DFT results

Q: What does r2SCAN+rVV10 give for an isolated slab with 2 metal-atom layers built from bulk antipolar Pbca HfO2 in the (001) orientation (indexed with a = 10.0 Å, b = 5.2 Å, c = 5.0 Å, no adsorbates) (remark: this method missed its lab check; the film left that phase as it relaxed, and what it became depends on the search)?
A: The change from the bulk in the spacing between cation layers 1 and 2 (counted from the surface, mean of both faces) is 9.2 %.

Task: estimate the r2SCAN+rVV10 result for a free-standing (111) film of 6 cation layers cut from monoclinic (P21/c) ZrO2 (bare) (remark: this method missed its lab check).
Answer: change from the bulk in the spacing between cation layers 1 and 2 (counted from the surface, mean of both faces) -0.2 %, change from the bulk in the spacing between cation layers 2 and 3 (counted from the surface, mean of both faces) 0.2 % and change from the bulk in the spacing between cation layers 3 and 4 (counted from the surface, mean of both faces) 0.2 %

Task: estimate the r2SCAN+rVV10 result for a free-standing (111) film of 2 cation layers cut from polar orthorhombic (Pca21) Hf0.5Zr0.5O2 (polar axis c, Hf and Zr in alternate planes, with 4 H2O taken up on each face and 1 × (H⁺ taken off on the positive face and H⁺ added on the negative face) per 45 Å² cell) (remark: not checked against measurements).
Answer: change from the bulk in the spacing between cation layers 1 and 2 (counted from the polarization's positive face) -0.2 %